crystal  symmetry  case  theory  remark  magnetization M [μ_B/atom]
cubic GaIr2Fe  #225  external pressure of 6 GPa  r²SCAN  -  1.1
tetragonal iron digermanide  #123  collinear AFM, moments changing sign from one (110) plane to the next  WC  -  0.0
tetragonal samarium oxyfluoride  #129  -  r²SCAN  -  1.7
NdAuIn3  I4mm  -  mBEEF  -  0.7
monoclinic CrBiCl6  #5  all spins aligned parallel  SOGGA  -  0.4
hexagonal Ni7Hf  #187  -  GAM  -  0.3
hexagonal CrMo2N  #194  -  optPBE-vdW  -  0.6
rhombohedral MoLi2NaF6  #148  -  r2SCAN+rVV10  -  0.3
monoclinic CrPdSe4  #10  collinear AFM, moments changing sign from one (001) plane to the next  rev-vdW-DF2  -  0.0
monoclinic CuNi2RuFe2  #5  all spins aligned parallel  vdW-DF2  -  1.0
Ca2RuIrO6  C2/m  -  PBEsol  -  0.0
rock-salt neptunium bismuthide  -  -  WC  -  2.0
orthorhombic Ni2FeB  #62  biaxially strained by +1.5% in the (001) plane  r²SCAN  -  0.8
tetragonal CoRuTa2  #123  external pressure of 4 GPa  WC  -  0.0
CoRhAl5  R3m  -  r²SCAN  -  0.1
AlB2-type chromium diboride  #191  -  HSE06  -  0.8
Ti2Cu3  I4/mmm  -  mBEEF  -  0.3
tetragonal Ga2Ni4FeMn  #123  [001] axis strained uniaxially by +2%  HSE06  doubtful: it relaxed to a cell whose proportions differ from the given one's by over 8%  1.2
CuMoO4-III  P-1  +2% biaxial strain in the (001) plane, other dimensions held  PBEsol  -  0.0
orthorhombic cadmium manganite  #74  -  LDA  -  0.3
tetragonal AuMn3N  #115  -  SCAN  -  0.0
trigonal V2WS2Se4  #156  ferromagnetic  LDA  -  0.1
orthorhombic Fe4La2AsPN2  #38  ferromagnetic  PBEsol  -  0.0
Ti3VCo4  P4/mmm  -  r²SCAN  -  0.6